BiNa3Se3 [P213] by DFT (PBE) -> calculated smallest direct gap 1.907 eV
Li2CrFeO4 [I-4m2] by DFT (PBE) -> net moment 0.89 μB per atom